Q: What does MACE-MPA-0 (machine-learned potential) give for Cu2LuO4 in I41/a?
A: The Γ-point frequency of the computational cell's topmost phonon branch is 580.4 1/cm.

Q: What does HISS give for O4PbSr3 in Amm2 (ε_biax = +4.5% in the (100) plane, all other strains zero)?
A: The calculated smallest direct gap is 3.288 eV.

Q: What does LAK give for Al2As3Ga2N in Cm (remark: doubtful: it includes the strain energy of another functional's geometry)?
A: The heat of formation is -0.42 eV/atom.

Task: estimate the MS-PBEl result for InPt3 in R-3m.
Answer: N(E) within ~0.4 eV of E_F 0.638 states/eV per atom

Q: What does r2SCAN-L give for KO3Zr in C2/m (remark: doubtful)?
A: The conduction-band effective mass is 1.14 m_0.

Q: What does r²SCAN give for CdCl6K2Sr in Fm-3m?
A: The lowest zone-center optical phonon frequency (negative if imaginary) is -67.71 1/cm, the orientationally averaged electronic relative permittivity ε_r,∞ is 2.550, the mean long-wavelength refractive index is 1.597 and the optical birefringence (extraordinary minus ordinary) is 0.000.

Task: estimate the PBEsol result for Sc4In2YN7 in R3m.
Answer: θ_D from the mean sound velocity 652.5 K

Task: estimate the r²SCAN result for AlAu2InS2Se2 in C2 (biaxially strained by -2% in the (010) plane).
Answer: length of lattice vector a 7.998 Å, mass density 6.419 g/cm³ and mean nearest-neighbour distance 2.355 Å